tetragonal LaAu$_2$Li$_2$ (space group I4/mmm, No. 139), under biaxial strain of +1.6% in the (001) plane; WC; theoretical band gap 0.00 eV
hexagonal Mg$_3$Y$_3$PtCuAl (space group P-6, No. 174); DFT (LDA) (remark: doubtful: it includes the strain energy of another functional's geometry); formation energy -0.49 eV/atom